[r2SCAN+D3(BJ)-ATM] AlB2-type zirconium diboride: mean density of states in a window of roughly ±0.4 eV centred on E_F = 0.099 states/eV per atom, Drude plasma energy ħω_p averaged over directions = 4.579 eV, in-plane Drude plasma frequency = 4.648 eV, ω_p ∥ c = 4.438 eV, directionally averaged resistivity–mean free path product = 22.63 10⁻¹⁶ Ω m², ρ_0λ within the basal plane = 21.96 10⁻¹⁶ Ω m²